CaMoO3 in Pnma; r2SCAN+rVV10; crystal density 5.21 g/cm3; E_compound − E_competing phases 28 meV per atom; cohesive energy 6.02 eV per atom; electronic density of states at the Fermi level N(EF) 0.26 per eV per atom; vs lab value: density 5.171 g/cm³ (perovskite type, X-ray cell volume)
MgZn2CoTe4 in I-42m, no. 121; r2SCAN; modulus of rigidity 20 GPa; tensile modulus 53 GPa
NiBi3 in Pnma; r2SCAN+rVV10; net spin moment 0.00 Bohr magnetons per atom
CrFeB2 in Pmc21, no. 26; PBEsol; maximum on-site magnetic moment 1.35 μ_B; magnetisation μ0M 0.67 T; magnitude of the spin polarization at the Fermi level 11 %; energy gain of the FM state over the most stable alternative spin configuration 18 meV per magnetic atom